{"formula": "GaInPSb(010) surface", "sg": "#8", "case": "6.3 Å thin film", "xc": "PET-MAD-S 1.6+D3(BJ) (machine-learned potential)", "E_surf [J m⁻²]": 0.7}